Simulation summary

[DFT-HSE06] zircon (ZrSiO₄), N interstitial (remark: this charge state isn't settled): nearest-neighbour distance dNN of N (neighbour: O), charge +5 = 1.19 Å, nearest-neighbour distance dNN of N (neighbour: O), charge +3 = 1.24 Å, nearest-neighbour distance dNN of N (neighbour: O), charge 0 = 1.35 Å, nearest-neighbour distance dNN of N (neighbour: O), charge -1 = 1.47 Å